Simulation summary

hydroxylated monoclinic ZrO2(-111), with 4.5 bridging OH per nm², As atom (bonded to 3 H, and to Zr of the surface) of intact adsorbed AsH3, coverage 0.75 per nm²
functional: PBEsol ΔSCF on r2SCAN+rVV10 geometries
remark: its lab check passed, but had no case like this; its calibration, in a metal, may not carry over
As 3d5/2 BE (vs. E_vac of the adsorbate-free surface, one-point calibration to experiment): 47.88 eV

clean GaAs(110) slab, surface As atom (bonded to 3 Ga and As; 0.2 Å below the adsorbate-free surface's top heavy atom) beside reacted N2O (split into N2 (with no bond to the surface) and O (on Ga)), areal coverage of 0.74 per square nanometer
functional: PBEsol ΔSCF on r2SCAN+rVV10 geometries
remark: its lab check passed, but had no case like this; its calibration, in a metal, may not carry over; other products may be lower
As 3d5/2 BE (vs. E_vac of the adsorbate-free surface, one-point calibration to experiment): 46.22 eV